DFT results

| Crystal | Symmetry | Functional | V/N [Å3/atom] |
|---|---|---|---|
| orthorhombic SrAgGa | Imm2, orthorhombic | PET-OMAD-S (machine-learned potential) | 23.5 |